DFT results

r2SCAN meta-GGA run on monoclinic Hf1 Na2 O3 (C2/c) finished: mean bond length between the Hf site and its 5 nearest neighbours = 2.043 Å